{"formula": "intermetallic Ta₄W₃Pt", "sg": "#47", "xc": "DFT-r2SCAN", "field gradient Vzz (Pt) [×10²¹ V/m²]": 17.3, "field gradient's asymmetry (Pt)": 0.36}
{"formula": "CaVGe3", "sg": "P63/mmc", "xc": "DFT-r2SCAN", "remark": "The state that began with all its spins parallel has lost its moments, and lies 1.1 meV per spin above this order in r2SCAN, which is far less than parallel spins do in the model. So its spins don't follow the model, and none of these values can be relied on", "Curie Weiss temperature [K]": -106}
{"formula": "Na₂CuP (sodium copper phosphide)", "sg": "#63", "xc": "HSE06 + SOC", "undoped Seebeck coefficient (600 K) [μV/K]": -575, "undoped Seebeck coefficient (900 K) [μV/K]": -432}
{"formula": "intermetallic Fe₄CoNi", "sg": "#12", "xc": "r²SCAN + SOC", "orbital moments (spins along [201], Co) [μB]": 0.064}
{"formula": "ZnSn₂O₅ (zinc tin oxide)", "sg": "#63", "case": "substitutional aluminum on the zinc site, defect formation energy minimized over growth conditions", "xc": "r²SCAN with HSE06 band edges", "remark": "further charges may be stable", "formation energy with Fermi level at valence band top (charge 0) [eV]": 0.46}
{"formula": "intermetallic Ti₆FeIr", "sg": "#139", "xc": "DFT-r2SCAN", "field gradient Vzz (Ir) [×10²¹ V/m²]": -10.1, "field gradient's asymmetry (Ir)": 0.00, "quadrupole coupling size (Ir) [MHz]": 200, "highest NQR line (Ir) [MHz]": 99.9}
{"formula": "SrCa₃O₄ (strontium calcium oxide)", "sg": "#221", "case": "substitutional iron on the calcium site", "xc": "r²SCAN with HSE06 band edges", "transition level above valence band (+3/+2) [eV]": 0.04, "transition level below conduction band (+3/+2) [eV]": 4.99, "transition level above valence band (+2/+1) [eV]": 0.92}
{"formula": "CrVO4-type InPO₄", "sg": "#63", "case": "substitutional magnesium on the indium site, defect formation energy minimized over growth conditions", "xc": "r²SCAN with HSE06 band edges", "remark": "further charges may be stable", "formation energy with Fermi level in mid gap [eV]": 0.62}
{"formula": "HfMn₆Si₆ (hafnium manganese silicide)", "sg": "#191", "xc": "r²SCAN + SOC", "orbital moments (spins along c, Mn) [μB]": 0.025, "orbital moments (spins along a, Mn) [μB]": 0.019}
{"formula": "Ba₅P₃ (barium phosphide)", "sg": "#12", "xc": "r²SCAN+rVV10", "magnetic moment [μB per atom]": 0.00}
{"formula": "RbBaScSi₃O₉", "sg": "#14", "case": "substitutional magnesium on the scandium site, defect formation energy minimized over growth conditions", "xc": "r²SCAN with HSE06 band edges", "remark": "further charges may be stable", "formation energy with Fermi level in mid gap [eV]": 0.28}
{"formula": "LaFeBN", "sg": "#129", "xc": "r²SCAN + SOC", "orbital moments (spins along a, La) [μB]": -0.008}
{"formula": "KLi4NbO5", "sg": "P-1", "case": "Ba on K's site", "xc": "r²SCAN with HSE06 band edges", "remark": "further charges may be stable", "transition level below conduction band (+1/0) [eV]": 0.74}
{"formula": "Ca(001) on Mo2C(101) (ζ-Fe2N structure)", "xc": "r²SCAN+rVV10", "work of separation [J/m²]": 2.19, "work of adhesion (at most twice the metal's surface energy) [J/m²]": 1.10, "contact angle [degrees]": 0}
{"formula": "Co3Ir", "sg": "Cmmm", "xc": "r²SCAN + SOC", "magnetic anisotropy field [T]": 4.9}
{"formula": "Te₂Se", "sg": "#186", "xc": "r²SCAN+rVV10", "rms displacement along one axis at 0 K (Te) [Å]": 0.044, "rms displacement along one axis at 0 K (Se) [Å]": 0.049}